1. reaction Ru(cymene)(chd)(g) + CH3OH(g) + 33/2 O2(g) → Ru(s) + 17 CO2(g) + 13 H2(g), chd: 1,3-cyclohexadiene, cymene: p-cymene: optB88-vdW//rev-vdW-DF2 (remark: this method missed its lab check, putting depositions too far uphill) electronic reaction energy ΔEr -63.86 eV, reaction free energy at 200 °C with each gas at 1 bar -72.10 eV, reaction free energy at 300 °C with each gas at 1 bar -73.40 eV, reaction free energy at 400 °C with each gas at 1 bar -74.75 eV
2. reaction MoO2F2(g) + 2 H2(g) + 2/3 NH3(g) → Mo(s) + 1/3 N2(g) + 2 H2O(g) + 2 HF(g): r2SCAN+rVV10//rev-vdW-DF2 (remark: this method missed its lab check, putting depositions too far uphill) electronic reaction energy ΔEr 0.90 eV, reaction free energy at 200 °C with each gas at 1 bar 0.66 eV, reaction free energy at 300 °C with each gas at 1 bar 0.55 eV, reaction free energy at 400 °C with each gas at 1 bar 0.45 eV
3. reaction IrCp(CO)2(g) + 1/2 CH3CH(CH3)OH(g) → Ir(s) + CpH(g) + 1/2 CH3C(CH2)OH(g) + 2 CO(g): rev-vdW-DF2 (remark: this method missed its lab check, putting depositions too far uphill) electronic reaction energy ΔEr 1.78 eV, reaction free energy at 200 °C with each gas at 1 bar 0.22 eV, reaction free energy at 300 °C with each gas at 1 bar -0.08 eV, reaction free energy at 400 °C with each gas at 1 bar -0.36 eV
4. the reaction Ni(iPr-dad)2(g) + 2 SiH3N(CH3)2(g) → NiSi2(s) + iPr-dad(g) + CH3CHCH2(g) + 5/3 CH2CCH2(g) + 4 HCN(g) + 26/3 H2(g), iPr-dad: 1,4-diisopropyl-1,4-diazabutadiene: optB88-vdW//rev-vdW-DF2 (remark: this method missed its lab check, putting depositions too far uphill) electronic reaction energy ΔEr 11.44 eV, reaction free energy at 200 °C with each gas at 1 bar 0.41 eV, reaction free energy at 300 °C with each gas at 1 bar -1.49 eV, reaction free energy at 400 °C with each gas at 1 bar -3.40 eV
5. the reaction RhCp(CO)2(g) → Rh(s) + 5/2 C2H2(g) + 2 CO(g): r2SCAN+rVV10//rev-vdW-DF2 (remark: this method missed its lab check, putting depositions too far uphill) electronic reaction energy ΔEr 6.97 eV, reaction free energy at 200 °C with each gas at 1 bar 4.06 eV, reaction free energy at 300 °C with each gas at 1 bar 3.51 eV, reaction free energy at 400 °C with each gas at 1 bar 2.97 eV
6. reaction 3 [AlH(CH3)2]2(g) + 1/2 [ScCl3]2(g) → Al3Sc(s) + 3 Al(CH3)2Cl(g) + 6 CH4(g): rev-vdW-DF2 (remark: this method missed its lab check, putting depositions too far uphill) electronic reaction energy ΔEr -2.27 eV, reaction free energy at 200 °C with each gas at 1 bar -5.01 eV, reaction free energy at 300 °C with each gas at 1 bar -5.64 eV, reaction free energy at 400 °C with each gas at 1 bar -6.24 eV
7. the reaction Co(CH2CHCH2)(CO)3(g) + 6 SiH2Cl2(g) → CoSi2(s) + 4 SiHCl3(g) + CH3CHCH2(g) + 3 CO(g) + 7/2 H2(g): optB88-vdW//rev-vdW-DF2 (remark: this method missed its lab check, putting depositions too far uphill) electronic reaction energy ΔEr 0.38 eV, reaction free energy at 200 °C with each gas at 1 bar -2.33 eV, reaction free energy at 300 °C with each gas at 1 bar -2.84 eV, reaction free energy at 400 °C with each gas at 1 bar -3.36 eV
8. overall reaction Mo(C₆H₆)₂(g) + 2 SiH₃N(CH₃)₂(g) = MoSi₂(s) + 2 C₆H₆(g) + 2 CH₃NCH₂(g) + 4 H₂(g): RPBE//rev-vdW-DF2 (remark: this method missed its lab check, putting depositions too far uphill) electronic reaction energy ΔEr -0.88 eV, reaction free energy at 200 °C with each gas at 1 bar -4.33 eV, reaction free energy at 300 °C with each gas at 1 bar -4.96 eV, reaction free energy at 400 °C with each gas at 1 bar -5.59 eV
9. the reaction SiH2I2(g) → 1/2 Si(s) + 1/2 SiI4(g) + H2(g): r2SCAN+rVV10//rev-vdW-DF2 (remark: not checked against measurements) electronic reaction energy ΔEr -0.06 eV, reaction free energy at 200 °C with each gas at 1 bar -0.24 eV, reaction free energy at 300 °C with each gas at 1 bar -0.27 eV, reaction free energy at 400 °C with each gas at 1 bar -0.30 eV
10. reaction 2 Ru(chd)(CO)3(g) + 3 SiH4(g) → Ru2Si3(s) + 2 C6H6(g) + 6 CO(g) + 8 H2(g), chd: 1,3-cyclohexadiene: optB88-vdW//rev-vdW-DF2 (remark: this method missed its lab check, putting depositions too far uphill) electronic reaction energy ΔEr 1.84 eV, reaction free energy at 200 °C with each gas at 1 bar -5.77 eV, reaction free energy at 300 °C with each gas at 1 bar -7.15 eV, reaction free energy at 400 °C with each gas at 1 bar -8.55 eV